{"compound": "RhGe4", "space_group": "P3121", "method": "r²SCAN+SOC", "D(E) averaged from about 0.4 eV below to about 0.4 eV above E_F [states/eV per atom]": 0.239}
{"compound": "AlZn5SeTe5", "space_group": "P1, #1", "system": "long dopant–dopant distance", "method": "PBEsol", "remark": "doubtful", "pair binding energy (negative = bound) [eV]": 0.127}
{"compound": "IrRh5Co8", "space_group": "C2", "method": "PBEsol", "V/N [Å^3/atom]": 12}
{"compound": "TiW2", "space_group": "Fd-3m, #227", "system": "neutral Ti antisite on the W site, 24 atoms/cell", "method": "LAK", "D(E) averaged from about 0.4 eV below to about 0.4 eV above E_F [states/eV per atom]": 0.541}